DFT results

Task: estimate the r2SCAN, from the optical spectrum result for rhombohedral silver antimony ditelluride.
Answer: intraband plasma energy ħω_p 2.76 eV

Task: estimate the r2SCAN result for Pr2GeAs (Cmcm).
Answer: principal component of the electric field gradient at the arsenic nucleus -2.57 10²¹ V/m², asymmetry parameter of the electric field gradient at the arsenic site 0.16, As-75 NQR line position 9.70 MHz and nuclear quadrupole coupling constant (NQCC) of ⁷⁵As 19.3 MHz

Task: estimate the r2SCAN result for Er2Mo2Si2C (C2/m) (remark: 4f moments left out).
Answer: total magnetic moment per atom 0.00 μB/atom

Q: What does r2SCAN give for the (31-1) surface of Sc8RuAg2 (C2/m)?
A: The γ_surf is 1.28 J/m2.

Q: What does r2SCAN with the gap of HSE06, with independent particles give for ScInTe3 (Cmc21)?
A: The maximum refractive index over all polarization directions at a wavelength of 1550 nm is 3.25.

Task: estimate the Boltzmann equation in the hybrid HSE06 result for cation-ordered wurtzite Zn3WN4.
Answer: wave-like tunneling fraction of κL at 300 K from the Boltzmann transport equation with HSE06 0.51 %, max/min LTC anisotropy at 300 K (DFT-HSE06 + BTE) 1.24, HSE06 Boltzmann-transport lattice thermal conductivity κl along the poorest-conducting direction at 300 K 32.81 W/(m K), average phonon linewidth-to-frequency ratio at 300 K from the Boltzmann transport equation with HSE06 0.66 % and orientation-averaged phonon thermal conductivity at 300 K calculated with the HSE06 hybrid functional 36.63 W/(m K)

Task: estimate the r2SCAN result for CePdHg (P-62m).
Answer: volumetric mass density 10.69 g/cm^3, energy above the lowest-energy combination of other phases -22 meV/atom, E_coh 3.56 eV/atom and N(EF) 0.88 per eV per atom

Q: What does r2SCAN give for Ti3SnO8 (P2)?
A: The optical dielectric constant is 5.88, the frequency of the lowest-lying optic mode at the zone centre is 135 1/cm, the highest zone-centre phonon wavenumber with the longitudinal-optical (LO) correction is 827 1/cm, the lowest IR-active phonon frequency is 135 1/cm and the static birefringence Δn(0) is 3.19.